crystal & space group & functional & result \\
\hline
TaZnBa₂O₆ & #225 & r²SCAN & interband ε2 (3 eV) 0.27; interband ε2 (5 eV) 0.45 \\
ZrMg₂Sc₄ & #65 & r²SCAN & interband ε2 (0.5 eV) 79; interband ε2 (0.75 eV) 61; interband ε2 (1 eV) 47; interband ε2 (1.25 eV) 32; interband ε2 (1.5 eV) 27; interband ε2 (2 eV) 14 \\
Rh₅LaAs₂ & #71 & r²SCAN & interband ε2 (3 eV) 14; interband ε2 (5 eV) 7.6 \\
NiCa₂As₂ & #12 & r²SCAN & interband ε2 (0.5 eV) 13; interband ε2 (0.75 eV) 9.5; interband ε2 (1 eV) 5.9; interband ε2 (1.25 eV) 6.6; interband ε2 (1.5 eV) 11; interband ε2 (2 eV) 12 \\
In₃AuPt₂Y₃ & #189 & r²SCAN & interband ε2 (0.5 eV) 18; interband ε2 (0.75 eV) 14; interband ε2 (1 eV) 17; interband ε2 (1.25 eV) 22; interband ε2 (1.5 eV) 33; interband ε2 (2 eV) 25 \\
In₄AgCa₅ & #123 & r²SCAN & interband ε2 (0.5 eV) 42; interband ε2 (0.75 eV) 24; interband ε2 (1 eV) 15; interband ε2 (1.25 eV) 14; interband ε2 (1.5 eV) 15; interband ε2 (2 eV) 8.6 \\
FeLaBN & #129 & r²SCAN & interband ε2 (0.5 eV) 45; interband ε2 (0.75 eV) 30; interband ε2 (1 eV) 27; interband ε2 (1.25 eV) 18; interband ε2 (1.5 eV) 12; interband ε2 (2 eV) 14 \\
SnPt₄Ca & #216 & r²SCAN & interband ε2 (0.5 eV) 72; interband ε2 (0.75 eV) 25; interband ε2 (1 eV) 37; interband ε2 (1.25 eV) 51; interband ε2 (1.5 eV) 26; interband ε2 (2 eV) 33 \\
AgPt₉Hf₂ & #123 & r²SCAN & interband ε2 (3 eV) 16; interband ε2 (5 eV) 9.7 \\
BiMg₂Sc & #123 & r²SCAN & interband ε2 (0.5 eV) 47; interband ε2 (0.75 eV) 22; interband ε2 (1 eV) 18; interband ε2 (1.25 eV) 17; interband ε2 (1.5 eV) 15; interband ε2 (2 eV) 16 \\
Au₁₂Ag₃Pt & #123 & r²SCAN & interband ε2 (0.5 eV) 61; interband ε2 (0.75 eV) 26; interband ε2 (1 eV) 11; interband ε2 (1.25 eV) 6.9; interband ε2 (1.5 eV) 6.5; interband ε2 (2 eV) 5.9 \\
AlIr₄Ca₂Ge₃ & #115 & r²SCAN & interband ε2 (0.5 eV) 67; interband ε2 (0.75 eV) 47; interband ε2 (1 eV) 34; interband ε2 (1.25 eV) 27; interband ε2 (1.5 eV) 22; interband ε2 (2 eV) 16 \\
Ru₂VTi₃ & #123 & r²SCAN & interband ε2 (0.5 eV) 41; interband ε2 (0.75 eV) 24; interband ε2 (1 eV) 21; interband ε2 (1.25 eV) 25; interband ε2 (1.5 eV) 31; interband ε2 (2 eV) 32 \\
LuH3 & P-3c1 & r²SCAN & interband ε2 (0.5 eV) 0.00; interband ε2 (0.75 eV) 0.00; interband ε2 (1 eV) 0.00; interband ε2 (1.25 eV) 0.01; interband ε2 (1.5 eV) 0.01; interband ε2 (2 eV) 1.3 \\
SnAlPt₂ & #11 & r²SCAN & interband ε2 (3 eV) 11; interband ε2 (5 eV) 8.8 \\
Sc₃CO₂ & #71 & r²SCAN & interband ε2 (3 eV) 4.3; interband ε2 (5 eV) 6.1 \\
In₄NiLa & #51 & r²SCAN & interband ε2 (0.5 eV) 61; interband ε2 (0.75 eV) 47; interband ε2 (1 eV) 45; interband ε2 (1.25 eV) 47; interband ε2 (1.5 eV) 38; interband ε2 (2 eV) 23 \\
AuMg₂₃Y₆ & #225 & r²SCAN & interband ε2 (0.5 eV) 109; interband ε2 (0.75 eV) 67; interband ε2 (1 eV) 54; interband ε2 (1.25 eV) 38; interband ε2 (1.5 eV) 22; interband ε2 (2 eV) 19 \\
MnAgAu2 & Fm-3m & r²SCAN & interband ε2 (0.5 eV) 95; interband ε2 (0.75 eV) 87; interband ε2 (1 eV) 45; interband ε2 (1.25 eV) 19; interband ε2 (1.5 eV) 14; interband ε2 (2 eV) 14 \\
AlZn₂Te₄ & #111 & r2SCAN+rVV10 & interband ε2 (0.5 eV) 14; interband ε2 (0.75 eV) 6.4; interband ε2 (1 eV) 3.7; interband ε2 (1.25 eV) 2.5; interband ε2 (1.5 eV) 1.5; interband ε2 (2 eV) 0.38 \\
V₄GeC₂ & #63 & r²SCAN & interband ε2 (0.5 eV) 96; interband ε2 (0.75 eV) 43; interband ε2 (1 eV) 36; interband ε2 (1.25 eV) 37; interband ε2 (1.5 eV) 34; interband ε2 (2 eV) 20 \\
Ni₂BaSb₂ & #12 & r²SCAN & interband ε2 (0.5 eV) 19; interband ε2 (0.75 eV) 24; interband ε2 (1 eV) 31; interband ε2 (1.25 eV) 24; interband ε2 (1.5 eV) 17; interband ε2 (2 eV) 7.7 \\
GaTi₃CN & #164 & r²SCAN & interband ε2 (3 eV) 12; interband ε2 (5 eV) 11 \\
ZnPtMgY & #216 & r²SCAN & interband ε2 (0.5 eV) 73; interband ε2 (0.75 eV) 52; interband ε2 (1 eV) 24; interband ε2 (1.25 eV) 12; interband ε2 (1.5 eV) 7.8; interband ε2 (2 eV) 4.6 \\
Au2NiAl & P4mm & r²SCAN & interband ε2 (0.5 eV) 60; interband ε2 (0.75 eV) 54; interband ε2 (1 eV) 27; interband ε2 (1.25 eV) 24; interband ε2 (1.5 eV) 18; interband ε2 (2 eV) 12 \\
Sr2NiCuSn4 & Amm2 & r²SCAN & interband ε2 (0.5 eV) 59; interband ε2 (0.75 eV) 28; interband ε2 (1 eV) 20; interband ε2 (1.25 eV) 16; interband ε2 (1.5 eV) 14; interband ε2 (2 eV) 13 \\
TiGeSi & Cmcm & r²SCAN & interband ε2 (3 eV) 22; interband ε2 (5 eV) 18 \\
InAgLaSr & #216 & r²SCAN & interband ε2 (3 eV) 4.9; interband ε2 (5 eV) 5.8 \\
RhWNb₂ & #123 & r²SCAN & interband ε2 (3 eV) 18; interband ε2 (5 eV) 15 \\
Ir₃Hf₂Ca & #123 & r²SCAN & interband ε2 (0.5 eV) 51; interband ε2 (0.75 eV) 41; interband ε2 (1 eV) 33; interband ε2 (1.25 eV) 28; interband ε2 (1.5 eV) 24; interband ε2 (2 eV) 13 \\
Al₂Ir₂Co₂FeTi & #115 & r²SCAN & interband ε2 (3 eV) 26; interband ε2 (5 eV) 9.6 \\
ScYTe₂ & #166 & r2SCAN+rVV10 & interband ε2 (3 eV) 3.3; interband ε2 (5 eV) 9.2 \\